First-principles data

compound; system; method; remark; ΔG‡ of the second TS (Si–O scission with H transfer, 25 °C) measured from the separated reactants [kJ/mol]
the aqueous cleavage of the Si-O bond of Si(OSiH3)(CH3)2-OSiH3 (a cluster model of a low-k organosilicate) by HF with H3PO4; 3 further explicit waters, etchant at 1 mol/L, its parts already together, associative path; ωB97M-V/C-PCM//B3LYP-D4; "this method missed its lab check; in ωB97M-V/SMD it lies below a neighboring minimum, so is no barrier from that side"; 89.9